With r2SCAN+rVV10, we obtain for a surface Ge atom (bonded to 3 Ge, and to W of the adsorbate; 0.2 Å below the adsorbate-free surface's top heavy atom) beside reacted W(CO)6 (split into C5O5W (on Ge) and CO (on Ge)) on bare Ge(100) p(2×2) surface with tilted dimers (coverage 0.78 × 10¹⁴ cm⁻²) (remark: other products may be lower) a lower end of the Ge–Ge bond-length range of 2.48 Å, a d_max(Ge–Ge) of 2.58 Å and a r(Ge_surf–W_ads) of 2.64 Å.